Within rev-vdW-DF2//r2SCAN+rVV10, the reaction SiH3Cl(g) → SiH2Cl* + H* (dissociative adsorption) at facing atoms of two dimer rows (bare Si and bare Si) on bare Si(001)-2×1 (A_cell = 2.36 nm²) (remark: not checked against measurements) is found to have an energy change on reactant adsorption (adsorbed minus separated) of -0.45 eV and a product energy relative to the isolated reactants of -1.72 eV.
Within r2SCAN+rVV10, the reaction Hf-O-H* + SiH(NMe2)3 → Hf-O-SiH(NMe2)2* + HNMe2 (next cycle's ligand exchange; following O-H* + HfCl4 → O-HfCl3* + HCl and then O-HfCl3* + H2O → O-HfCl2(OH)* + HCl and then O-HfCl2(OH)* + H2O → O-HfCl(OH)2* + HCl and then O-HfCl(OH)2* + H2O → O-Hf(OH)3* + HCl; the grafted Hf is bonded to one O and one OH of the surface) on α-cristobalite SiO2(101) terminated by 4.9 non-geminal single silanol groups per nm² (in-plane supercell area 1.63 nm²) (remark: not checked against measurements) is found to have an energy of adsorption before reaction, with negative values for bound states of -1.13 eV, a ΔE_rxn from the separated reactants to the separated products of -1.20 eV, an E_rxn at the most stable site found (separated products vs. separated reactants) of -1.42 eV, a reaction energy from separated reactants to adsorbed products, before desorption of -1.76 eV and a product desorption energy of 0.56 eV.
Within r2SCAN+rVV10, the etch step (*Si)GeF3 + HF(g) → *SiH + GeF4(g) (HF breaking the last Ge-Si back bond; once the site has reacted with 2 F2) on Si0.5Ge0.5(100)-(2×1), with one F on each dimer atom (site with one Ge atom initially bonded to three F (1.70, 1.74, 1.75 Å) and one Si (2.38 Å), 1.22 nm² surface cell) (remark: not checked against measurements; one random arrangement of the alloy) is found to have an energy of adsorption before the reaction step (negative if bound) of -0.39 eV, a ΔE_rxn (separated reactants → separated products) of 0.05 eV, a reaction energy from the separated reactants to the adsorbed products, before desorption of -0.48 eV and an E_des of the gaseous product of 0.53 eV.
Within r2SCAN+rVV10, the ligand transfer O* + Hhfac → O-H* + hfac*, which hands hfac to a top Hf atom (originally bonded to 5 O) on bare amorphous HfO2 (1.19 nm² cell) (remark: not checked against measurements; one patch of a glass that a learned potential made) is found to have an energy of adsorption before the reaction step (negative if bound) of -1.71 eV and a ΔE_rxn (separated reactants → product) of -3.31 eV.
Within ωB97M-V//r2SCAN+rVV10, the reaction SiCl4(g) → SiCl3* + Cl* (dissociative adsorption; SiCl3 goes to the Si atom and Cl to the C atom) at an atom of a step's edge and a top atom bonded to it (bare C and bare Si) on 4H-SiC(0001) with single-bilayer steps and hydrogen passivation everywhere but the reaction site (in-plane supercell area 2.62 nm²) (remark: not checked against measurements) is found to have an energy of adsorption before reaction, with negative values for bound states of -0.65 eV and a reaction energy ΔE, separated reactants → product of -1.01 eV.
Within HSE06-D3(BJ)//r2SCAN+rVV10, the ligand transfer F* + GeCl4 → Cl* + GeFCl3, which hands Cl to a top Zn atom (originally bonded to 4 F and 1 O) on surface-fluorinated wurtzite ZnO(10-10), θ(F) = 11.9 nm⁻² (1.34 nm² slab cell) (remark: not checked against measurements; the surface is metastable, as it has a lower form) is found to have an energy of adsorption before the reaction step (negative if bound) of -0.59 eV, a ΔE_rxn (separated reactants → separated products) of -0.47 eV, a reaction energy from the separated reactants to the adsorbed products, before desorption of -0.97 eV and an E_des of the gaseous product of 0.50 eV.
Within r2SCAN+rVV10, the etch step (*N)2(*NH)SiF + HF(g) → (*N)2SiF2···*NH2 (HF adding across the Si-N back bond (to *NH)) on β-Si3N4(0001) with 6.0 OH and 6.0 NH per nm² (1.50 nm² cell) (remark: not checked against measurements; the surface is metastable, as it has a lower form) is found to have an energy change on adsorption of the intact reactant (negative if bound) of -0.48 eV and a ΔE (separated reactants → product) of 0.24 eV.
Within r2SCAN+rVV10, the ligand transfer F* + SnCl4 → Cl* + SnFCl3, which hands Cl to a top Ga atom (originally bonded to 3 F and 2 O) on fluorinated beta-Ga2O3(010), 11.6 F/nm² (1.37 nm² slab cell) (remark: not checked against measurements; the surface is metastable, as it has a lower form) is found to have an energy of adsorption before the reaction step (negative if bound) of -1.45 eV, a ΔE_rxn (separated reactants → separated products) of -0.06 eV, a reaction energy from the separated reactants to the adsorbed products, before desorption of -1.59 eV and an E_des of the gaseous product of 1.53 eV.
The etch step PF3(g) → F (on 1 Ti) + PF2 (on 1 O and 1 Ti) (PF3 breaking its P-F bond) on TiO2(101) (anatase, clean surface) (A_cell = 1.16 nm²) was studied in HSE06-D3(BJ)//r2SCAN+rVV10 (remark: not checked against measurements), where its energy change on adsorption of the intact reactant (negative if bound) equals -0.51 eV and its ΔE (separated reactants → product) equals -1.16 eV.
The reaction Pt(MeCp)Me3 → Pt(MeCp)Me2* + Me* (dissociative adsorption) on Ru(0001)-(2×2)-O surface (0.25 ML, hcp sites) (in-plane supercell area 1.01 nm²) was studied in RPBE//r2SCAN+rVV10 (remark: not checked against measurements), where its energy of adsorption before reaction, with negative values for bound states equals 0.34 eV, its reaction energy ΔE, separated reactants → product equals 1.26 eV and its E_rxn at the most stable site found (product vs. separated reactants) equals 0.73 eV.
The reaction Mg(C5H5)2(g) + H* → MgC5H5* + C5H6(g) (exchange with a surface group; the molecule's C atom bonds to the surface group's H atom, and the rest of the molecule stays on the surface) at a surface In atom on hydrogen-covered InN(0001) (H-covered to 0.75 monolayer, 1.30 nm² periodic surface cell) was studied in HSE06-D3(BJ)//r2SCAN+rVV10 (remark: not checked against measurements), where its energy of adsorption before reaction, with negative values for bound states equals -1.27 eV, its ΔE_rxn from the separated reactants to the separated products equals -0.23 eV, its reaction energy from separated reactants to adsorbed products, before desorption equals -0.86 eV and its product desorption energy equals 0.63 eV.
The reaction Si2H6(g) → SiH3* + SiH3* (dissociative adsorption; SiH3 goes to the Si atom and SiH3 to the Sn atom) at the two atoms of one dimer (bare Si and bare Sn) on otherwise H-saturated Si(001)(2×1) (in-plane supercell area 2.36 nm²) was studied in RPBE//r2SCAN+rVV10 (remark: not checked against measurements), where its energy of adsorption before reaction, with negative values for bound states equals 0.16 eV and its E_rxn at the most stable site found (product vs. separated reactants) equals -1.33 eV.